First-principles data

transition-state theory on rev-vdW-DF2//r2SCAN+rVV10 (no better than guessing on published processes) gives the initial uptake of MoO2Cl2 after the inhibitor pyridine (100 Pa; a full layer wherever it stays) on Mo(110) (bare) versus the hydroxylated monoclinic ZrO2(-111) surface (4.5 bridging OH groups per nm²) (10 Pa precursor partial pressure) (remark: this method missed its lab check on sticking probabilities; first steps on ideal surfaces, not a film's selectivity; this approach missed its lab check on selectivity; uptake on Mo(110) is rough; uptake on ZrO2 may be too high) a log10 of the uptake rate ratio of Mo(110) to ZrO2 at 250 °C of -2.4, a log10 of the uptake rate ratio of Mo(110) to ZrO2 at 400 °C of -2.9 and a log10 of the uptake rate ratio of Mo(110) to ZrO2 at 550 °C of -3.2.